Simulation summary

Calculations on the (110) surface of TiSnS4 (Imma) (5.1 Å film) with PBE yield a mean nearest-neighbour (NN) spacing of 2.366 Å, a film thickness t from the outermost nuclear positions of 3.383 Å and a shortest interatomic contact of 2.272 Å.
Calculations on the (001) facet of B20 MnGe (4.7 Å thick film) with PBEsol yield a mean nearest-neighbour (NN) spacing of 2.383 Å, a film thickness t from the outermost nuclear positions of 3.069 Å and a shortest interatomic contact of 2.332 Å.
Calculations on a sheet of In2TeSe (Cm) (2 layers) with r2SCAN+D3(BJ) yield a mean nearest-neighbour (NN) spacing of 2.710 Å, a vertical height h between the lowest and highest atoms of 14.49 Å and an average interlayer spacing of 8.783 Å.
Calculations on the (11$\bar{2}$0) facet of ordered Al$_{0.5}$Ga$_{0.5}$N (P3m1, no. 156) (4.7 Å thick film) with PBEsol yield a mean nearest-neighbour (NN) spacing of 1.843 Å, a film thickness t from the outermost nuclear positions of 3.240 Å and a shortest interatomic contact of 1.801 Å.
Calculations on an isolated sheet of GeTiO$_3$ (R$\bar{3}$, no. 148) (layer count 1) with rev-vdW-DF2 yield a mean nearest-neighbour (NN) spacing of 1.928 Å, a vertical height h between the lowest and highest atoms of 4.112 Å and a unit cell dimension a of 5.006 Å.
Calculations on the (100) facet of MnCoB$_2$ (Pmn2$_1$, no. 31) (7.5 Å thick film) with PBEsol yield a mean nearest-neighbour (NN) spacing of 1.929 Å, a film thickness t from the outermost nuclear positions of 6.084 Å and a shortest interatomic contact of 1.777 Å.
With PBEsol, we obtain for the (010) facet of Ag$_2$Se (Cmcm, no. 63) (11.6 Å thick film) a mean nearest-neighbour (NN) spacing of 2.512 Å, a film thickness t from the outermost nuclear positions of 11.26 Å and a shortest interatomic contact of 2.479 Å.
With LDA, we obtain for the (110) surface of Mg3ZnS4 (P4/mmm) (10.2 Å film) a mean nearest-neighbour (NN) spacing of 2.472 Å, a film thickness t from the outermost nuclear positions of 7.885 Å and a shortest interatomic contact of 2.371 Å.
With PBEsol, we obtain for a (001) film of TiSi2 (about 8 Å thick, with Nb for the outermost Ti) a mean nearest-neighbour (NN) spacing of 2.535 Å, a vertical height h between the lowest and highest atoms of 6.494 Å and a minimum distance d$_{min}$ from a substitution site to any atom in the rest of the slab of 2.532 Å.
With LDA, we obtain for the (11-20) surface of InBAs2 (R3m) (3.8 Å film) a mean nearest-neighbour (NN) spacing of 2.132 Å, a film thickness t from the outermost nuclear positions of 2.830 Å and a shortest interatomic contact of 1.967 Å.
Calculations on the (100) surface of IrCuAl4 (I422) (9.1 Å film) with PBE yield a mean nearest-neighbour (NN) spacing of 2.491 Å, a film thickness t from the outermost nuclear positions of 7.946 Å and a shortest interatomic contact of 2.450 Å.
Calculations on the (100) surface of Co6Pd (C2/m) (11.8 Å film) with PBEsol yield a mean nearest-neighbour (NN) spacing of 2.378 Å, a film thickness t from the outermost nuclear positions of 11.09 Å and a shortest interatomic contact of 2.258 Å.
With r2SCAN, we obtain for the (001) facet of TiNbN$_2$ (I4$_1$/amd, no. 141) (4.3 Å thick film) a mean nearest-neighbour (NN) spacing of 2.134 Å, a film thickness t from the outermost nuclear positions of 2.414 Å and a shortest interatomic contact of 2.119 Å.
With PBE, we obtain for the (100) facet of LiMnAsO$_4$ (I$\bar{4}$, no. 82) (5.0 Å thick film) a mean nearest-neighbour (NN) spacing of 1.779 Å, a film thickness t from the outermost nuclear positions of 4.122 Å and a shortest interatomic contact of 1.701 Å.
Calculations on an isolated sheet of SnSSe (P3m1, no. 156) (2-layer) with PBE+D3(BJ) yield a mean nearest-neighbour (NN) spacing of 2.644 Å, a vertical height h between the lowest and highest atoms of 8.949 Å and an average interlayer spacing of 5.814 Å.
Calculations on the (110) facet of antifluorite Na$_2$S (Fm$\bar{3}$m, no. 225) (11.6 Å thick film) with PBE yield a mean nearest-neighbour (NN) spacing of 2.790 Å, a film thickness t from the outermost nuclear positions of 9.152 Å and a shortest interatomic contact of 2.760 Å.
With r2SCAN, we obtain for the (110) facet of rock-salt CaSe (6.2 Å thick film) a mean nearest-neighbour (NN) spacing of 2.921 Å, a film thickness t from the outermost nuclear positions of 4.233 Å and a shortest interatomic contact of 2.868 Å.
With PBE, we obtain for the (11$\bar{2}$0) facet of HfSiC$_2$ (R3m, no. 160) (5.0 Å thick film) a mean nearest-neighbour (NN) spacing of 1.936 Å, a film thickness t from the outermost nuclear positions of 3.569 Å and a shortest interatomic contact of 1.819 Å.
With PBE+D3(BJ), we obtain for an isolated sheet of ordered MoSe$_{1.5}$Te$_{0.5}$ (Pmc2$_1$, no. 26) (2-layer) a mean nearest-neighbour (NN) spacing of 2.560 Å, a vertical height h between the lowest and highest atoms of 10.12 Å and an average interlayer spacing of 6.555 Å.
With r2SCAN+D3(BJ), we obtain for an isolated sheet of MoSSe (Cm, no. 8) (3-layer) a mean nearest-neighbour (NN) spacing of 2.440 Å, a vertical height h between the lowest and highest atoms of 16.12 Å and an average interlayer spacing of 6.383 Å.
Calculations on the (001) facet of LuAgSe$_2$ (P2$_1$2$_1$2$_1$, no. 19) (6.7 Å thick film) with r2SCAN yield a mean nearest-neighbour (NN) spacing of 2.557 Å, a film thickness t from the outermost nuclear positions of 6.379 Å and a shortest interatomic contact of 2.487 Å.
Calculations on the (11$\bar{2}$0) facet of ordered Sc$_{0.5}$In$_{0.25}$Al$_{0.25}$N (P3m1, no. 156) (6.9 Å thick film) with PBE yield a mean nearest-neighbour (NN) spacing of 1.981 Å, a film thickness t from the outermost nuclear positions of 5.494 Å and a shortest interatomic contact of 1.811 Å.
Calculations on the (001) surface of FeB-type TiSi (Pnma) (9.9 Å film) with PBEsol yield a mean nearest-neighbour (NN) spacing of 2.449 Å, a film thickness t from the outermost nuclear positions of 9.122 Å and a shortest interatomic contact of 2.367 Å.
Calculations on the (10$\bar{1}$0) facet of Ta$_2$VC$_3$ (P$\bar{3}$m1, no. 164) (5.4 Å thick film) with PBE yield a mean nearest-neighbour (NN) spacing of 2.003 Å, a film thickness t from the outermost nuclear positions of 4.177 Å and a shortest interatomic contact of 1.936 Å.